r2SCAN run on ZrPbO4 [I-4m2] finished: formation energy = -2.27 eV per atom
AM05 run on NiAg [R-3m] finished: formation energy = 0.21 eV per atom
vdW-DF3-opt1 run on LaCd5 [P6/mmm] finished: formation energy = -0.24 eV per atom
AM05 run on PtCuPSe2 [Cmc2_1] (remark: doubtful: it includes the strain energy of another functional's geometry) finished: formation energy = -0.38 eV per atom
HSE06 run on KNaHfF6 [P312] finished: formation energy = -3.56 eV per atom
LDA run on Ga6P4AsSb [P3m1] (remark: doubtful: it includes the strain energy of another functional's geometry) finished: formation energy = -0.28 eV per atom
PBEsol+D3(BJ) run on Cd2SiO4 [I-42d] (remark: doubtful: it includes the strain energy of another functional's geometry) finished: formation energy = -1.86 eV per atom
r2SCAN run on RuRh3Au4 [C222] finished: formation energy = 0.26 eV per atom
MACE-MPA-0 (machine-learned potential) run on Ta3W2Ti [Cmm2] finished: formation energy = 0.01 eV per atom
PET-OMat-S (machine-learned potential) run on TiWInC [P63mc] finished: formation energy = -0.36 eV per atom
HSE06 run on TiPdNiSn [F-43m] finished: formation energy = -0.60 eV per atom
PBEsol run on Y2SbO2 [I4/mmm] finished: formation energy = -2.79 eV per atom
PET-OMat-S (machine-learned potential) run on WMoC2 [P-6] finished: formation energy = 0.14 eV per atom
LAK run on gamma-H4NI (remark: doubtful: it includes the strain energy of another functional's geometry) finished: formation energy = -0.54 eV per atom; vs measured: H4NI (Fm-3m): formation enthalpy -201.4 kJ/mol (298 K)
BEEF-vdW run on Ga2AlP2N [Imm2] finished: formation energy = -0.47 eV per atom
SCAN+rVV10 run on Sc6Ga2O [Fm-3m] finished: formation energy = -1.08 eV per atom
LDA run on SrAuIn2Ge [I4mm] finished: formation energy = -0.52 eV per atom
r2SCAN run on Sc2Si3 [Fdd2] finished: formation energy = -0.62 eV per atom
PET-OMat-S (machine-learned potential) run on Y6Pt3Al2Ga [C2] finished: formation energy = -0.88 eV per atom
r2SCAN run on NaTaF6 [P42/mcm] finished: formation energy = -3.46 eV per atom
HSE06 run on MoIrNiZn [I-4m2] finished: formation energy = -0.10 eV per atom
r²SCAN-L run on Al2PAs [R-3m] finished: formation energy = -0.30 eV per atom
r²SCAN+D3(BJ) run on Au3SF2 [Immm] finished: formation energy = -0.43 eV per atom
MACE-MPA-0 (machine-learned potential) run on Zn4SnSe5 [I4/mmm] finished: formation energy = -0.39 eV per atom
PBEsol run on SrCa2Cu [P4mm] finished: formation energy = 0.03 eV per atom
r2SCAN run on Cd5Al3 [P4/mmm] finished: formation energy = 0.16 eV per atom
HSE06 run on TaTi5C4Si2 [P3m1] (remark: doubtful: it includes the strain energy of another functional's geometry) finished: formation energy = -0.94 eV per atom
HSE06 run on MgCu2GeSeTe3 [Cm] finished: formation energy = -0.45 eV per atom
PET-OMAD-S (machine-learned potential) run on Mg2RuH6 [Fm-3m] finished: formation energy = -0.40 eV per atom
PET-OMat-S (machine-learned potential) run on AgHg2InSe2S2 [Cm] finished: formation energy = -0.27 eV per atom
HSE06 run on Au5Cu [P-3m1] finished: formation energy = -0.02 eV per atom
HSE06 run on Sc3TiIn4 [I4/mmm] finished: formation energy = -0.49 eV per atom